{"compound": "K3NaC4N4", "space_group": "#6", "method": "DFT (PBEsol)", "max. Γ phonon freq. (computed cell) [cm^-1]": 2105}
{"compound": "YTiSi", "space_group": "#129", "method": "MACE-MPA-0 (machine-learned potential)", "max. Γ phonon freq. (computed cell) [cm^-1]": 286.6}
{"compound": "hexagonal lanthanum(III) oxide", "method": "HSE06 hybrid DFT", "max. Γ phonon freq. (computed cell) [cm^-1]": 548.5}
{"compound": "Na2MgCl4", "space_group": "#65", "method": "r2SCAN+D3(BJ)", "max. Γ phonon freq. (computed cell) [cm^-1]": 307.8}
{"compound": "BaO2", "space_group": "Immm", "method": "DFT-LDA", "max. Γ phonon freq. (computed cell) [cm^-1]": 906.3}
{"compound": "Sn2Bi2Te2S3", "space_group": "#8", "method": "DFT (PBEsol)", "max. Γ phonon freq. (computed cell) [cm^-1]": 218.2}
{"compound": "Al3InAsBi3", "space_group": "Pmm2", "method": "r2SCAN meta-GGA", "max. Γ phonon freq. (computed cell) [cm^-1]": 323.3, "alloy formation enthalpy from the Pmm2 parent compounds Al4AsBi3 and In4AsBi3 [meV atom⁻¹]": 6.193}
{"compound": "CsRbNa2SeTe", "space_group": "#99", "method": "DFT (PBEsol)", "max. Γ phonon freq. (computed cell) [cm^-1]": 199.6, "alloy formation enthalpy from the P4mm parent compounds Rb2Na2SeTe and Cs2Na2SeTe [meV atom⁻¹]": 0.218}